Simulation summary

- bromine-passivated (2×1) reconstruction of the silicon (001) surface, outside the reaction site, reaction SiH2Cl2(g) → SiHCl2* + H* (dissociative adsorption) at the two atoms of one dimer (bare Si and bare Si), 2.36 nm² cell: RPBE//r2SCAN+rVV10 (remark: not checked against measurements) precursor-state adsorption energy before reaction (negative = bound) 0.17 eV, reaction energy relative to the separated reactants -1.08 eV
- α-cristobalite SiO2(101) with 4.9 single Si-OH groups per nm², reaction Al-O-H* + Hf(NMe2)4 → Al-O-Hf(NMe2)3* + HNMe2 (next cycle's ligand exchange; following O-H* + AlMe3 → O-AlMe2* + CH4 and then O-AlMe2* + H2O → O-AlMe(OH)* + CH4 and then O-AlMe(OH)* + H2O → O-Al(OH)2* + CH4; the grafted Al is bonded to one O and one OH of the surface), 1.63 nm² cell: r2SCAN+rVV10 (remark: not checked against measurements) precursor-state adsorption energy before reaction (negative = bound) -2.14 eV, E_rxn at the most stable site found (separated products vs. separated reactants) -1.75 eV